| crystal | space group | system | method | remark | result |
|---|---|---|---|---|---|
| rhombohedral Cd2Mg2S3Te | #160 | neutral vacant sulfur site (next to 3 Cd and 1 Mg), 32-atom supercell, referenced to the pure elements | r2SCAN+D3(BJ) | doubtful: it includes the strain energy of another functional's geometry | defect formation energy 3.92 eV |
| Cd6SSe2Te3 | C222 | Sb substituting for Se, 1 in 4 | r2SCAN | - | lattice constant a 6.289 Å; lattice constant b 19.37 Å; lattice constant c 6.245 Å; mean distance from the doped site to its 4 nearest neighbours 2.791 Å; change in volume per atom 1.303 % |
| Sr2Ni2As2N | C2/m | (010) surface, 7.9 Å film | r2SCAN+rVV10 | - | surface energy 1.18 J/m2 |
| tetragonal Mo10Si5P | #97 | arsenic substitutional on silicon (next to 8 Mo and 2 P), 1 out of 15 | HSE06 | - | density of states within about 0.4 eV of the Fermi level 0.554 states/eV per atom |
| tetragonal intermetallic ZrPd2Au | #139 | - | PET-MAD-S 1.6 (machine-learned potential) | - | bulk modulus 140 GPa |
| Zr3Ge2 | P4/mbm | Hf substituting for Zr (6-fold site), 16.7% Hf | r2SCAN+SOC | - | density of states within about 0.4 eV of the Fermi level 0.672 states/eV per atom |
| monoclinic Pb3SnSe4 (lead tin selenide) | #12 | (010) face, d_slab = 10.7 Å | HISS+SOC | - | ionization energy 4.74 eV |
| rhombohedral Y2Rh3Si (yttrium rhodium silicide) | #166 | neutral vacant yttrium site, 24-atom supercell | PBEsol | - | density of states within about 0.4 eV of the Fermi level 0.542 states/eV per atom |